Q: What does DFT-r2SCAN give for an O atom (bonded to 3 In and 1 Zn at 2.13 to 2.22 Å) in In-Ga-Zn oxide (amorphous, 2:3:1 metal atomic ratio) (defect-free quenched configuration #1) (remark: such values missed their lab check; a learned potential made the glass)?
A: The ¹⁷O quadrupolar coupling constant C_Q is 2.54 MHz and the quadrupolar asymmetry parameter η$_Q$ is 0.69.

Task: estimate the HSE06 on r2SCAN geometries result for an O atom (bonded to 2 In and 1 Zn; 3.19 Å from the defect) at interstitial H (charge +1; as a hydroxyl; nearest metals Zn at 2.5 Å, Zn at 2.6 Å, In at 2.8 Å, Zn at 2.9 Å and Zn at 3.0 Å) in In-Ga-Zn oxide (amorphous, 2:1:2 metal atomic ratio) (remark: such values missed their lab check; a learned potential made the glass).
Answer: ¹⁷O quadrupolar coupling constant C_Q 6.21 MHz

Q: What does DFT-r2SCAN give for an O atom (bonded to 3 In and 1 Zn at 1.96 to 2.32 Å) in In-Ga-Zn oxide (amorphous, 2:1:1 metal atomic ratio) (defect-free quenched configuration #6) (remark: such values missed their lab check; a learned potential made the glass)?
A: The ¹⁷O quadrupolar coupling constant C_Q is 2.29 MHz and the quadrupolar asymmetry parameter η$_Q$ is 0.57.

Q: What does DFT-r2SCAN give for an O atom (bonded to 2 In and 2 Zn; 2.84 Å from the defect) at an O vacancy holding two H (charge +2; as one H on metal and a hydroxyl; the missing O was bonded to 3 In; nearest metals In at 2.0 Å, In at 2.3 Å, In at 2.6 Å, In at 2.9 Å and In at 3.3 Å) in amorphous In-Ga-Zn oxide (In:Ga:Zn = 5:1:6) (remark: such values missed their lab check; a learned potential made the glass)?
A: The ¹⁷O quadrupolar coupling constant C_Q is -1.75 MHz and the quadrupolar asymmetry parameter η$_Q$ is 0.45.

Q: What does r2SCAN with semicore states give for an O atom (bonded to 1 In, 1 Ga and 1 Zn at 1.88 to 2.06 Å) in amorphous InGaZnO4 of low density (5.24 g/cm³) (defect-free, quenched sample 3) (remark: such values missed their lab check; a learned potential made the glass)?
A: The ¹⁷O quadrupolar coupling constant C_Q is -4.52 MHz.

Task: estimate the DFT-r2SCAN result for an O atom (bonded to 4 In at 2.16 to 2.45 Å) in In-Ga-Zn oxide (amorphous, 4:1:1 metal atomic ratio) (defect-free quenched configuration #3) (remark: such values missed their lab check; a learned potential made the glass).
Answer: ¹⁷O quadrupolar coupling constant C_Q 1.49 MHz and quadrupolar asymmetry parameter η$_Q$ 0.66

Q: What does DFT-r2SCAN give for an O atom (of a hydroxyl; neighbours In at 2.08 Å (which has 5 O), In at 2.20 Å (6 O), In at 2.58 Å (7 O); H at 0.990 Å; 0.99 Å from the defect) at interstitial H (charge -1; as a hydroxyl; nearest metals In at 2.6 Å, In at 2.7 Å, In at 2.7 Å, In at 2.8 Å and In at 2.9 Å) in amorphous In-Ga-Zn oxide (In:Ga:Zn = 10:1:1) (remark: such values missed their lab check; a learned potential made the glass; it may ionize in a larger cell; metals trap two of the electrons, and in HSE06 such forms are almost never as stable as charge +1)?
A: The ¹⁷O quadrupolar coupling constant C_Q is -4.86 MHz and the quadrupolar asymmetry parameter η$_Q$ is 0.69.

Q: What does LAK on r2SCAN geometries give for an O atom (bonded to 2 In and 2 Zn; 2.97 Å from the defect) at an O vacancy (charge 0; the missing O was bonded to 1 In and 3 Zn; nearest metals Zn at 1.7 Å, Zn at 1.8 Å, Zn at 2.1 Å, In at 2.2 Å and Zn at 2.9 Å) in a-InZnO (In:Zn = 1:5) (remark: such values missed their lab check; a learned potential made the glass; it may ionize in a larger cell)?
A: The ¹⁷O quadrupolar coupling constant C_Q is 2.20 MHz.

Q: What does r2SCAN with semicore states give for an O atom (bonded to 1 In and 3 Zn at 1.95 to 2.48 Å) in a-InZnO (In:Zn = 1:1) (defect-free quenched configuration #4) (remark: such values missed their lab check; a learned potential made the glass; the sign means little, as η is near 1)?
A: The ¹⁷O quadrupolar coupling constant C_Q is 4.19 MHz.

Q: What does DFT-r2SCAN give for an O atom (bonded to 2 In, 1 Ga and 1 Zn at 1.92 to 2.29 Å) in In-Ga-Zn oxide (amorphous, 2:2:1 metal atomic ratio) (defect-free quenched configuration #5) (remark: such values missed their lab check; a learned potential made the glass)?
A: The ¹⁷O quadrupolar coupling constant C_Q is -2.42 MHz and the quadrupolar asymmetry parameter η$_Q$ is 0.86.

Q: What does LAK on r2SCAN geometries give for an O atom (bonded to 3 Ga; 3.39 Å from the defect) at interstitial H (charge -1; as H on metal; nearest metals In at 1.8 Å, In at 2.6 Å, In at 3.2 Å, In at 3.4 Å and Ga at 3.4 Å) in amorphous In-Ga-Zn oxide (In:Ga:Zn = 1:2:1) (remark: such values missed their lab check; a learned potential made the glass; usually not the lowest form at this charge)?
A: The ¹⁷O quadrupolar coupling constant C_Q is 5.52 MHz.

Task: estimate the DFT-r2SCAN result for an O atom (bonded to 1 In, 1 Ga and 1 Zn; 3.06 Å from the defect) at an O vacancy (charge +2; the missing O was bonded to 2 Ga and 1 Zn; nearest metals Ga at 2.1 Å, Zn at 2.4 Å, Zn at 3.1 Å, Ga at 3.2 Å and Zn at 3.5 Å) in In-Ga-Zn oxide (amorphous, 1:1:2 metal atomic ratio) (remark: such values missed their lab check; a learned potential made the glass).
Answer: ¹⁷O quadrupolar coupling constant C_Q 4.90 MHz and quadrupolar asymmetry parameter η$_Q$ 0.44

Task: estimate the DFT-r2SCAN result for an O atom (bonded to 2 In, 1 Ga and 1 Zn; 3.37 Å from the defect) at an O vacancy holding two H (charge 0; as two H on metals; the missing O was bonded to 1 In, 1 Ga and 1 Zn; nearest metals Ga at 2.2 Å, Zn at 2.2 Å, In at 2.3 Å, Zn at 3.3 Å and Zn at 3.5 Å) in amorphous In-Ga-Zn oxide (In:Ga:Zn = 1:3:6) (remark: such values missed their lab check; a learned potential made the glass).
Answer: ¹⁷O quadrupolar coupling constant C_Q 5.01 MHz and quadrupolar asymmetry parameter η$_Q$ 0.08

Task: estimate the LAK on r2SCAN geometries result for an O atom (of a hydroxyl; neighbours In at 2.11 Å (which has 6 O), Zn at 2.17 Å (5 O), In at 2.27 Å (6 O); H at 1.003 Å; 1.0 Å from the defect) at interstitial H (charge -1; as a hydroxyl; nearest metals In at 2.6 Å, In at 2.8 Å, Zn at 2.8 Å, In at 2.9 Å and Zn at 3.0 Å) in amorphous In-Ga-Zn oxide (In:Ga:Zn = 4:2:3) (remark: such values missed their lab check; a learned potential made the glass; it may ionize in a larger cell; metals trap two of the electrons, and in HSE06 such forms are almost never as stable as charge +1).
Answer: ¹⁷O quadrupolar coupling constant C_Q -4.63 MHz and quadrupolar asymmetry parameter η$_Q$ 0.36

Q: What does HSE06 on r2SCAN geometries give for an O atom (bonded to 3 In and 1 Ga; 2.97 Å from the defect) at an O vacancy holding two H (charge 0; as two H on metals; the missing O was bonded to 2 In and 2 Zn; nearest metals Zn at 1.9 Å, In at 2.2 Å, Zn at 2.5 Å, In at 2.5 Å and Zn at 3.0 Å) in In-Ga-Zn oxide (amorphous, 3:1:1 metal atomic ratio) (remark: such values missed their lab check; a learned potential made the glass)?
A: The ¹⁷O quadrupolar coupling constant C_Q is -1.36 MHz.

Q: What does r2SCAN with semicore states give for an O atom (bonded to 1 Ga and 3 Zn at 1.97 to 2.03 Å) in In-Ga-Zn oxide (amorphous, 3:1:2 metal atomic ratio) (defect-free quenched configuration #3) (remark: such values missed their lab check; a learned potential made the glass)?
A: The ¹⁷O quadrupolar coupling constant C_Q is -2.59 MHz.

Q: What does DFT-r2SCAN give for an O atom (bonded to 1 In and 2 Ga; 2.35 Å from the defect) at an O vacancy holding two H (charge 0; as two H on metals; the missing O was bonded to 1 In and 2 Ga; nearest metals Ga at 1.9 Å, Ga at 2.0 Å, In at 2.2 Å, In at 3.5 Å and Ga at 3.7 Å) in a-InGaO (In:Ga = 1:1) (remark: such values missed their lab check; a learned potential made the glass)?
A: The ¹⁷O quadrupolar coupling constant C_Q is 6.15 MHz and the quadrupolar asymmetry parameter η$_Q$ is 0.26.

Task: estimate the LAK on r2SCAN geometries result for an O atom (bonded to 2 In, 1 Ga and 1 Zn at 1.93 to 2.27 Å) in In-Ga-Zn oxide (amorphous, 2:1:3 metal atomic ratio) (defect-free quenched configuration #1) (remark: such values missed their lab check; a learned potential made the glass).
Answer: ¹⁷O quadrupolar coupling constant C_Q -2.34 MHz

Task: estimate the r2SCAN with semicore states result for an O atom (bonded to 2 In and 1 Ga at 1.82 to 2.10 Å) in a-InGaO (In:Ga = 3:1) (defect-free quenched configuration #2) (remark: such values missed their lab check; a learned potential made the glass).
Answer: ¹⁷O quadrupolar coupling constant C_Q 4.68 MHz

Task: estimate the DFT-r2SCAN result for an O atom (bonded to 4 In; to 3 In without the defect; 3.97 Å from the defect) at interstitial H (charge -1; as a hydroxyl; nearest metals In at 2.6 Å, In at 2.7 Å, In at 2.8 Å, In at 2.8 Å and In at 3.1 Å) in amorphous In2O3 (remark: such values missed their lab check; a learned potential made the glass; it may ionize in a larger cell; metals trap two of the electrons, and in HSE06 such forms are almost never as stable as charge +1; includes a lasting rearrangement of the glass).
Answer: ¹⁷O quadrupolar coupling constant C_Q 1.37 MHz and quadrupolar asymmetry parameter η$_Q$ 0.79

Task: estimate the DFT-r2SCAN result for an O atom (bonded to 1 In and 3 Zn at 1.94 to 2.25 Å) in a-InZnO (In:Zn = 2:1) (defect-free quenched configuration #2) (remark: such values missed their lab check; a learned potential made the glass).
Answer: ¹⁷O quadrupolar coupling constant C_Q 1.89 MHz and quadrupolar asymmetry parameter η$_Q$ 0.44

Q: What does DFT-r2SCAN give for an O atom (bonded to 2 In and 1 Ga at 1.86 to 2.19 Å) in a-InGaO (In:Ga = 1:2) (defect-free quenched configuration #1) (remark: such values missed their lab check; a learned potential made the glass)?
A: The ¹⁷O quadrupolar coupling constant C_Q is 4.16 MHz and the quadrupolar asymmetry parameter η$_Q$ is 0.43.

Q: What does LAK on r2SCAN geometries give for an O atom (bonded to 2 In and 2 Zn at 1.99 to 2.20 Å) in a-InZnO (In:Zn = 1:3) (defect-free quenched configuration #1) (remark: such values missed their lab check; a learned potential made the glass)?
A: The ¹⁷O quadrupolar coupling constant C_Q is 1.99 MHz.

Q: What does LAK on r2SCAN geometries give for an O atom (bonded to 3 Ga and 1 Zn at 1.83 to 2.24 Å) in a-GaZnO (Ga:Zn = 5:1) (defect-free quenched configuration #1) (remark: such values missed their lab check; a learned potential made the glass; the sign means little, as η is near 1)?
A: The ¹⁷O quadrupolar coupling constant C_Q is 3.78 MHz.

Q: What does HSE06 on r2SCAN geometries give for an O atom (bonded to 1 In and 2 Ga; 3.23 Å from the defect) at an O vacancy (charge +2; the missing O was bonded to 1 In and 2 Ga; nearest metals Ga at 2.1 Å, Ga at 2.3 Å, Ga at 2.5 Å, In at 2.9 Å and Ga at 2.9 Å) in In-Ga-Zn oxide (amorphous, 1:4:1 metal atomic ratio) (remark: such values missed their lab check; a learned potential made the glass)?
A: The ¹⁷O quadrupolar coupling constant C_Q is 5.93 MHz.

Q: What does DFT-r2SCAN give for an O atom (neighbours Ga at 1.82 Å (which has 4 O), Zn at 1.94 Å (4 O), Ga at 1.97 Å (4 O); 2.6 Å from the defect) at interstitial H (charge -1; as H on metal; nearest metals Ga at 1.6 Å, Zn at 1.8 Å, Ga at 3.0 Å, Ga at 3.3 Å and Zn at 3.4 Å) in amorphous In-Ga-Zn oxide (In:Ga:Zn = 1:3:2) (remark: such values missed their lab check; a learned potential made the glass; usually not the lowest form at this charge)?
A: The ¹⁷O quadrupolar coupling constant C_Q is 6.44 MHz and the quadrupolar asymmetry parameter η$_Q$ is 0.37.

Q: What does HSE06 on r2SCAN geometries give for an O atom (bonded to 3 In and 1 Zn; to 2 In and 1 Zn without the defect; 3.00 Å from the defect) at interstitial H (charge -1; as a hydroxyl; nearest metals In at 2.4 Å, In at 2.7 Å, In at 2.7 Å, In at 2.7 Å and In at 2.8 Å) in a-InZnO (In:Zn = 5:1) (remark: such values missed their lab check; a learned potential made the glass; it may ionize in a larger cell; metals trap two of the electrons, and in HSE06 such forms are almost never as stable as charge +1)?
A: The ¹⁷O quadrupolar coupling constant C_Q is -3.27 MHz.